crystal  system  functional  remark  e²qQ/h of ⁴⁷Ti [MHz]  η_EFG
antiferrodistortive strontium titanate  Mo-on-Ti substitution, charge +1, spin 1/2, about C1 symmetry, nucleus: Ti with 6 O at 1.89 to 2.02 Å, 3.92 Å from the atom with the most spin  HSE06 hybrid DFT  not checked against measurements; some of the distortion may be the host's own  2.69  0.75